DFT results

We ran HSE03 on the (100) surface of TiNb2Mo3 (Cmm2) (9.5 Å film) and found that its calculated bandgap is 0.00 eV.
When orthorhombic Sn3Ag4Ca2Ge (Amm2) is calculated with PET-OMat-S (machine-learned potential), the bulk elastic modulus is 52 GPa.
When Fe5Co4Ni (P4/m) is calculated with SevenNet-0 (machine-learned potential) (remark: doubtful: it relaxed to a cell whose proportions differ from the given one's by over 8%), the E_form is -0.05 eV/atom.
We ran PBEsol on the Va_U^{×} defect in tetragonal PtU2C2 (I4/mmm) (25 atoms per supercell, pure elements as reference) and found that its ΔE_f is 3.80 eV.
When a (101)-oriented surface of tetragonal IrCr (P4/mmm) (6.4 Å thick) is calculated with WC (remark: doubtful), the WF is 5.16 eV.
When the C_i^{×} defect in tetragonal CoCr8 (I4/mmm) (cell size N_atoms = 27) is calculated with PBEsol, the maximum displacement of a host atom from its unrelaxed position is 0.380 Å.
We ran HSE06 on Mg4YCu2 (R-3m) and found that its calculated bandgap is 0.00 eV.
When a (10-10)-oriented surface of hexagonal ZnNi3Sc2 (P63/mmc) (12.9 Å thick) is calculated with PBEsol, the density of electronic states g(E) within roughly 0.2 eV on either side of the Fermi level is 0.706 states/eV per atom.
We ran PBEsol on monoclinic Ni2Co3Fe5 (C2/m) and found that its cell volume per atom is 11.0 Å³ per atom.
We ran PBEsol on the Cd_Al defect (next to 5 Al, 4 Ni, 4 Ru and 1 Ti) in tetragonal Al2NiRu2Ti (P4mm) (substituted fraction x = 1/8) and found that its density of electronic states g(E) within roughly 0.4 eV on either side of the Fermi level is 0.461 states/eV per atom.
When a (001)-oriented surface of tetragonal ZrRa2O4 (I4/mmm) (13.8 Å thick) is calculated with HSE06, the IP is 4.22 eV.
We ran HSE06 on the (11-20) surface of LiVSe2 (R3m) (10.1 Å film) and found that its average distance from each atom to its closest neighbor is 2.423 Å, its separation of the film's two opposite outermost atomic planes is 9.733 Å and its smallest interatomic separation is 2.297 Å.
We ran r²SCAN on a (110)-oriented surface of tetragonal AgAuMn (I4mm) (7.1 Å thick) and found that its density of electronic states g(E) within roughly 0.2 eV on either side of the Fermi level is 0.464 states/eV per atom, its spin polarization near E_F is -19.49 % and its maximum spin magnetic moment on a single atom is 4.471 Bohr magnetons.
We ran HSE06+D3(BJ) on a neutral Te vacancy (2-fold site) in As2Te5 (C2/m) (35-atom cell) and found that its density of electronic states g(E) within roughly 0.4 eV on either side of the Fermi level is 0.204 states/eV per atom.
We ran PBEsol on a (110)-oriented surface of tetragonal RhMnTiHf (P4mm) (10.9 Å thick) and found that its net magnetic moment μ is 0.18 Bohr magnetons per atom.
When the Lu_W defect in D019 Ir3W (P63/mmc) (substituted fraction x = 1/6) is calculated with HSE06, the ΔE_sub is -1.39 eV.